Calculated properties

diamond (carbon), (110) in-plane biaxial strain of +3%, no out-of-plane cell relaxation / r2SCAN meta-GGA / ΔE vs. the undeformed cell: 37.58 meV per atom / average in-plane normal stress (+ tensile, − compressive): 33.60 GPa
Ga2CS (space group R3m), uniaxially strained by -1% along [0001] / AM05 / cell volume per atom: 16.0 A^3/atom